Simulation summary

At the PBEsol+DMFT level, hexagonal Mn3Ge (P63/mmc) (-1.5% uniaxial strain along [0001]) shows a max. long-lived d moment (PM state) of 3.037 μ_B and a maximum instantaneous local moment of a d shell of 3.335 μ_B. At the LDA level, AuSr$_{2}$LiO$_{4}$ (P4/mmm, No. 123) shows a calculated direct band gap of 1.245 eV. At the HSE level, Cs6OTe2 (P-3m1) (remark: doubtful: it includes the strain energy of another functional's geometry) shows an E$_{f}$ of -1.08 eV atom⁻¹. At the HSE level, Hf6Nb2VIn3 (Cmmm) (remark: doubtful) shows a highest spin magnetic moment among all atomic sites of 2.528 μ_B. At the r²SCAN level, SiGe$_{2}$S$_{6}$ (Fdd2, No. 43) (remark: doubtful) shows a hole effective mass m$_{h}$* harmonically averaged over directions of 3.133 mₑ. According to MS0, SrZrPd2 (P4/mmm) (remark: doubtful) has a Fermi-surface average of v$_{F}$ of 4.354 10⁵ m/s. At the HSE level, LaTeCl (P4/nmm, No. 129) shows a volume of 28.4 Å^3/atom. At the GW (G0W0@HSE06) level, ScAsO4 (I41/a) shows a calculated direct band gap of 7.171 eV.